DFT results

BPSG (Si₂₈B₆P₄O₇₅ model, Si:B:P = 14:3:2), reaction P-O + HF → P-F + H-O of one molecule with one P-O bond, at one 1.56 Å bond picked for a low transition state, with the attacked P bonded to 4 O, and the leaving O to 1 P and 1 Si at an angle of 147° to the bond, with the molecule beside it, before it reacts | r2SCAN+rVV10 (remark: the glass is a bond-switching model) | r(P_attacked–O_leaving) 1.55 Å | distance from the molecule-derived F to the attacked P site 2.95 Å | r(F_mol···H_transferred) 0.99 Å | distance between the leaving O and the transferred H 2.85 Å